Simulation summary

| crystal | system | method | WBO for the La–sulfuryl O bond of the ligand | lanthanum–hydroxo Wiberg bond order (WBO) | lowest La–OH2 Wiberg bond index | max. WBI(La–OH2) |
|---|---|---|---|---|---|---|
| [La(SO4)(OH)(H2O)6] (solvent: water) | distorted dodecahedral, singlet, ligand bound by 1 sulfuryl O; ligand, in any protonation state: sulfate | ωB97M-V/SMD//B3LYP-D4 with no outer waters | 0.34 | 0.52 | 0.19 | 0.26 |